First-principles data

Compound  Symmetry  Case  Functional  Result
ZnSn(BO3)2  R-3, no. 148  -  r²SCAN  bulk modulus 170 GPa
half-Heusler NbCoSb (210)  -  -  r²SCAN  work function Φ 4.13 eV
Mg14AlBi  P-6m2  (10-10) surface  r²SCAN  surface energy 0.62 J m-2
indium aluminum nitride InAlN2  Pmc21, no. 26  -  r²SCAN  net spin moment 0.00 μB/atom